First-principles data

Crystal & Space group & System & Method & a-axis lattice constant [Å] & c-axis length [Å] & Calculated density [g/cm³] & Average distance from each atom to its closest neighbor [Å] & Minimum first-shell coordination distance d_min of Zn [Å] & Largest Zn–ligand distance in the first coordination shell [Å] \\
\hline
tetragonal Cu12Zn3Sn & P4/mmm & at 8 gigapascals & r²SCAN & 3.660 & 14.19 & 9.413 & 2.521 & 2.507 & 2.588 \\